baddeleyite-type HfO2, Ag substituting for Hf, charge 0, spin 1/2, about C1 symmetry, nucleus: O with 2 Hf at 2.07 to 2.10 Å and 1 O at 2.36 Å, with the most spin
functional: HSE06
integrated p spin density inside the atomic PAW sphere: 0.637 electrons

oxygen vacancy near the interface of silicon (001) with Si4O5N2, 1.9 Å into the amorphous Si4O5N2 from interface 1, total charge 0, reaction: Si-Si + HF → Si-F + H-Si
functional: r²SCAN+rVV10 + transition-state theory with a kT/h prefactor
remark: one path at one site in one model; not checked against measurements
order of magnitude, log10(k/s⁻¹), of the forward rate with zero-point vibrational energy correction at 125 °C: 6.5
order of magnitude, log10(k/s⁻¹), of the forward rate with zero-point vibrational energy correction at 400 °C: 9.4
log10 k_−1 (k_−1 in s⁻¹, reverse step, ZPE-corrected) at 125 °C: -13.5
log10 k_−1 (k_−1 in s⁻¹, reverse step, ZPE-corrected) at 400 °C: -2.5

decomposition of surface-bound HCOOH to surface-bound HCOO and H on Ru(10-15) with 8.9 coadsorbed CO per nm², lateral cell area: 1.35 nm²
functional: rev-vdW-DF2
remark: this method missed its lab check on clean surfaces' barriers; the search may have missed a lower arrangement of the layer
reverse reaction barrier with respect to separately adsorbed products: 1.01 eV
change in apparent activation energy relative to the clean surface, both measured from the gas phase: 0.45 eV

HfSiO4 in I41/amd, P–vacancy defect pair (P_Si–Va_Hf), charge 0, spin 1/2, about C1 symmetry, nucleus: P with 4 O at 1.50 to 1.56 Å, part of the defect, 4.4 Å from the atom with the most spin
functional: HSE06
remark: this charge is never the stable one; the isotropic part lacks core polarization
smallest-magnitude principal value of the ³¹P hyperfine tensor: 0.39 MHz
intermediate-magnitude principal value of the ³¹P hyperfine tensor: -0.61 MHz
largest-magnitude principal value of the ³¹P hyperfine tensor: -0.68 MHz

beta-Ga2O3(010) bearing 5.8 terminal OH/nm² and 5.8 bridging OH/nm², etch step *Ga + *OH + HI(g) → *Ga-I + H2O(g) (HI turning OH into H2O), 1.37 nm² slab model
functional: RPBE//r²SCAN+rVV10
remark: not checked against measurements; a better way to the gas may need less
desorption energy of the gas-phase product: 0.57 eV

rutile TiO2, Co substituting for Ti, net magnetization 3 μB (q = +2), 2 μB (q = +1)
functional: HISS
remark: the same atoms are lower as another defect; one charge is never the lowest (negative U); depends on the cell's size; the host also self-traps holes; from an extrapolated curve; such barriers missed their lab check, and real ones can be far lower
classical activation energy for hole capture at charge +1, from the CC diagram: 0.03 eV
hole capture barrier from Marcus theory (initial charge state +1): 0.02 eV

extra Co atom in OSG (SiCOH) with a CH3:Si ratio of 1:3, net charge +1, mean of the cells
functional: PBEsol on r²SCAN geometries
remark: not checked against measurements; the glass is a bond-switching model
overall barrier to travel 10 Å from the most stable position: 0.75 eV

hydroxylated alpha-phase Al2O3 (0001) with 15.3 × 10¹⁴ bridging OH groups per cm², surface O atom (bonded to H and 2 Al, and to Al of the adsorbate; 0.1 Å above the adsorbate-free surface's top heavy atom) beside the adsorbed product of the step O-AlMe(OiPr)* + H2O → O-Al(OH)(OiPr)* + CH4 (earlier: AlMe2(OiPr) monomer binds at O-H and loses Me as CH4), at a coverage of 0.73/nm²
functional: HSE06 ΔSCF on r²SCAN+rVV10 geometries
remark: its lab check passed, but had no case like this; the product may have lower forms
O 1s core-level binding energy (CLBE, from the surface's pre-adsorption vacuum level, aligned to one measured peak): 536.75 eV
binding energy offset of the oxygen 1s photoemission peak from the substrate's own peak: 2.60 eV

a-In–Ga–Zn–O with cation ratio In:Ga:Zn = 3:2:1, Ga atom (neighbours O at 1.80, 1.81, 1.82 and 1.84 Å; nearest metal Zn at 3.01 Å; 3.75 Å from the defect) at an O vacancy (charge +2; the missing O was bonded to 1 In and 2 Ga; nearest metals In at 2.2 Å, Ga at 2.4 Å, Ga at 3.2 Å, In at 3.7 Å and Ga at 3.8 Å)
functional: HSE06 on r²SCAN geometries
remark: such values missed their lab check; a learned potential made the glass
C_Q(⁷¹Ga): -10.7 MHz
ηQ: 0.73

bare Ir(111), O atom (in C3NiO3; bonded to C; O-C 1.16 Å; one of 2 alike) of the adsorbed product of the step Ni(CO)4 → Ni(CO)3* + CO*, coverage 0.98 per nm²
functional: r²SCAN ΔSCF on r²SCAN+rVV10 geometries
remark: not checked against measurements; the product may have lower forms
BE(O 1s) + Φ(adsorbate-free surface) − BE(O 1s, O bonded to C in Ni(CO)4 gas): -3.43 eV
O 1s BE shift, initial-state part (adsorbate-free surface WF added, reference: O bonded to C in gas-phase Ni(CO)4): -0.37 eV
O 1s BE shift due to final-state effects, referenced to O bound to C in Ni(CO)4 vapor (WF of the adsorbate-free surface added to the BE): -3.06 eV

bilayer of a-ZrO2 on top of a-Al2O3, O atom (bonded to 4 Zr at 2.07 to 2.78 Å; 3.1 Å from the defect's centre; 5.9 Å into the amorphous ZrO2 from the other interface) at an O vacancy (charge +2; 5.7 Å into the amorphous ZrO2 from the interface) in a stack
functional: r²SCAN ΔSCF on HSE06 geometries
remark: atoms' shifts narrowly missed their lab check; one small model of the interface; includes a wider rearrangement of the stack
EB − ⟨EB⟩ for O 1s (average taken inside the amorphous ZrO2 without the defect): 0.61 eV

substitutional Mo at a top-layer Al site of the Al-terminated NiAl(100) surface
functional: r²SCAN+rVV10 on rescaled rev-vdW-DF2 geometries
remark: the same calculation in rev-vdW-DF2 missed its lab check on pure metals
energy change on moving the impurity to this site from an equivalent site 5.7 Å below the surface: -0.41 eV